Computed values

luzonite-type In0.25Ga0.75P by PET-MAD-S 1.6+D3(BJ) (machine-learned potential) → transverse speed of sound in a polycrystal 3.188 km/s, elastic Debye temperature 380.9 K
Co1 Hf1 Ir1 Si2(1 1 0) slab in Cmme, film 7.1 angstroms in thickness by SevenNet-0 (machine-learned potential) → surface energy 1.65 J/m2
Fe1 Te2, (010) thin film, around 9 angstroms thick, outermost tellurium swapped out for sulfur by DFT-PBEsol → density of states within about 0.2 eV of the Fermi level 0.678 states/eV per atom, spin polarisation near the Fermi level -7.65 %, largest spin moment on one atom 0.252 μB
OsAl2 in I4/mmm, neutral O interstitial, under -1.6% of biaxial strain in the (001) plane, 27-atom cell by DFT-PBE → largest shift of a host atom 0.410 Å
ordered Si2.5Ge0.5C in I-42m by DFT (LDA) → calculated band gap 0.00 eV
Hf3ZrTi2N6 in C2/m by DFT-r2SCAN → lattice constant a 9.952 Å, lattice constant b 4.458 Å, lattice constant c 6.286 Å, density 10.12 g/cm³, mean distance to the nearest neighbour 2.176 Å, β of the conventional cell 108.3 °
C1 Ge2 Si2 Sn1 in P3m1, neutral Ge-on-C antisite, 24-atom simulation cell, with respect to the elemental phases by PW91 (remark: doubtful: it includes the strain energy of another functional's geometry) → formation energy -0.22 eV
CuPt-ordered In0.5Ga0.5P in R3m by SevenNet-l3i5 (machine-learned potential) → shear modulus (Hill average) 35.17 GPa, Young's modulus (Hill average) 87.87 GPa, elastic constant C11 105.6 GPa, elastic constant C12 32.86 GPa, elastic constant C13 31.83 GPa, elastic constant C33 122.4 GPa
Fe in Fm-3m, Cu on a lattice site, substitution level 1/27 by r²SCAN+rVV10 (remark: doubtful: the cells may be in different spin or electronic states, so their differences needn't come from the stated change) → substitution energy -15.54 eV
hexagonal NbSi2(0001) slab, film 4.4 angstroms in thickness by DFT-r2SCAN → density of states within about 0.2 eV of the Fermi level 0.503 states/eV per atom
ordered Ag2MgGeTe3.5S0.5 in P1 by PET-MAD-S 1.6+D3(BJ) (machine-learned potential) → shear modulus (Hill average) 12.36 GPa, Young's modulus (Hill average) 33.71 GPa, highest zone-centre vibration of the computed cell 334.1 cm⁻¹, energy of mixing from Ag2MgGeS4 and Ag2MgGeTe4 in the Ama2 structure 11.44 meV/atom
Pt1 W1(0 0 1) slab in Pmma, film 10.0 angstroms in thickness by DFT-PBE → surface energy 2.21 J/m2